Simulation summary

r2SCAN+rVV10 run on gamma-InSe (R3m), interstitial Ru finished: d_min(Ru–In), q = +1 = 2.75 Å